- rocksalt MgO, Pd_Mg center, charge -1, spin 1/2, about D4h symmetry, nucleus: Mg with 6 O at 1.99 to 2.12 Å, 4.23 Å from the atom with the most spin, mean of 4 alike: DD-PBE0 on HSE06 geometries quadrupole coupling eQVzz/h of ²⁵Mg -5.53 MHz, net spin on the atom (in its Voronoi cell) 0.004 electrons